Calculations on Ba$_3$CrO$_5$(101) surface in I4/mcm, No. 140 (a half-occupied layer of O termination above O and Ba) with r²SCAN+U yield a surface energy of 0.68 J/m².

With r²SCAN, we obtain for perovskite yttrium scandate(121) surface (O termination above 2 O, O and O) a surface energy of 1.37 J/m².